Crystal; Symmetry; Case; Method; Result
MgZnGe2P4; I-4; on the lattice of MgCdGe2P4; r2SCAN+SOC; calculated Eg^dir 1.315 eV
TaNi2Si2; I4/mmm; -; PET-OMat-S (machine-learned potential); mean atomic volume 12.9 A^3/atom